Within r2SCAN molecular dynamics, one impact of a neutral 25 eV Ar atom on Cl-covered Si0.5Ge0.5(100)(2×1) (two Cl per dimer, one on each atom) (normal impact, in-plane distance from the aim point 1.58 Å for Cl (height 1.9 Å) and 1.82 Å for Si (depth 2.5 Å), sample at 0 K, depths referenced to the topmost host atom, negative outward) (remark: the total energy wasn't well conserved; one trajectory, not a mean) is found to have a potential energy change at 1.2 fs of -0.02 eV, a potential energy change at 7.1 fs of 0.04 eV, a potential energy change at 13 fs of 0.64 eV, a potential energy change at 19.1 fs of 3.14 eV, a potential energy change at 24.4 fs of 6.20 eV and a potential energy change at 25.8 fs of 6.66 eV. Within r2SCAN molecular dynamics, the recoil ejection of SiCl from the surface of chlorine-terminated silicon (111) surface with one Cl on each topmost atom (kick 25° from the outward normal at a random open azimuth to the group SiCl as a whole, which has 3 Si-Si bonds to the surface and whose Si lies 2.06 Å below the highest atom, 1.15 nm² cell at 0 K, one trajectory after a recoil of 9.819 eV) is found to have a potential energy change at 11.27 fs of 1.13 eV, a potential energy change at 21.69 fs of 2.82 eV, a potential energy change at 37.35 fs of 4.76 eV, a potential energy change at 54.16 fs of 5.60 eV, a potential energy change at 71.31 fs of 5.68 eV and a potential energy change at 92.53 fs of 6.39 eV. One impact of a neutral 6.8 eV Xe atom on uncovered Pt(111) substrate (incidence angle 45° from the surface normal, impact parameters 0.70 and 1.57 Å to two top-layer Pt atoms, slab at 0 K, depth measured from the topmost host atom, positive inward) was studied in r2SCAN molecular dynamics (remark: one trajectory, not a mean), where its potential energy change at 1.3 fs equals -0.07 eV, its potential energy change at 24 fs equals -0.11 eV, its potential energy change at 44.4 fs equals -0.11 eV, its potential energy change at 64.9 fs equals 0.02 eV, its potential energy change at 85.8 fs equals 0.57 eV and its potential energy change at 108.1 fs equals 1.74 eV. One impact of a neutral 15 eV He atom on uncovered W(100) substrate (incident at 90° to the surface plane, undeflected path 1.08 and 1.44 Å from W atoms at the top and 1.5 Å below it, respectively, target temperature 0 K, depth increasing inward from the highest host atom) was studied in r2SCAN molecular dynamics (remark: one trajectory, not a mean), where its potential energy change at 0.5 fs equals 0.03 eV, its potential energy change at 2.9 fs equals 0.10 eV, its potential energy change at 5.3 fs equals 0.29 eV, its potential energy change at 7.8 fs equals 1.13 eV, its potential energy change at 10.5 fs equals 5.62 eV and its potential energy change at 13.6 fs equals 4.30 eV. One impact of a neutral 15 eV Ar atom on fluorinated monoclinic HfO2(-111), with 18.3 F per nm² (incident along the normal, aimed at a point 0.1 Å from the highest Hf atom, on a line that passes 0.54 Å from F 1.8 Å above the top and 0.10 Å from Hf at the top, slab at 0 K, depths below the host's highest atom, negative above it) was studied in r2SCAN molecular dynamics (remark: the total energy wasn't well conserved; one trajectory, not a mean), where its potential energy change at 1.3 fs equals 0.00 eV, its potential energy change at 8.9 fs equals 0.13 eV, its potential energy change at 16.7 fs equals 1.70 eV, its potential energy change at 23.8 fs equals 5.48 eV, its potential energy change at 28 fs equals 5.87 eV and its potential energy change at 44.1 fs equals 6.38 eV. One impact of a neutral 14 eV Ar atom on (0001)-oriented graphite (incidence angle 60° from the surface normal, impact parameters 1.74 and 1.03 Å to two top-layer C atoms, slab at 0 K, depth measured from the topmost host atom, positive inward) was studied in r2SCAN molecular dynamics (remark: one trajectory, not a mean), where its potential energy change at 43.7 fs equals 2.52 eV, its potential energy change at 51.1 fs equals 2.84 eV, its potential energy change at 70.3 fs equals 2.75 eV, its potential energy change at 89.6 fs equals 2.43 eV, its potential energy change at 108.9 fs equals 2.44 eV and its potential energy change at 128.1 fs equals 2.62 eV. The recoil ejection of O from the surface of F-covered α-cristobalite SiO2(101) (4.9 F atoms/nm²) (kick 50° from the outward normal at a random open azimuth to the O atom, which has 2 O-Si bonds to the surface and lies 1.42 Å below the highest atom, 1.63 nm² cell at 0 K, one trajectory after a recoil of 14.05 eV) was studied in r2SCAN molecular dynamics, where its potential energy change at 6.75 fs equals 4.64 eV, its potential energy change at 14.6 fs equals 8.01 eV, its potential energy change at 27.37 fs equals 9.68 eV, its potential energy change at 48.18 fs equals 11.41 eV, its potential energy change at 79.83 fs equals 12.36 eV and its potential energy change at 109.83 fs equals 12.56 eV. Within r2SCAN molecular dynamics, one impact of a neutral 15 eV Ar atom on restructured a-Si3N4 with NH2 and NH (normal incidence, impact parameters 1.12 Å to N (4.2 Å deep) and 0.41 Å to Si (5.2 Å deep), slab at 0 K, depth measured from the topmost host atom, positive inward) (remark: the total energy wasn't well conserved; one trajectory, not a mean; a learned potential made the glass) is found to have a potential energy change at 286.3 fs of 3.38 eV.